Computed values

- KHIBr (space group P63mc): DFT-PBEsol B0 8 GPa